HISS gives a Si dangling bond (backed by three C) with added OH near the interface of SiO2 on the polar faces of 4H-SiC (model 2) (4H-SiC(0001) Si-face/SiO<sub>2</sub>, interface no. 1, 0.8 Å on the semiconductor side) (remark: one site in one model; shallow levels aren't counted; a lower structure may be missing; its depth differs with its charge) a stable charge state across the 4H-SiC band gap of 0.00 e.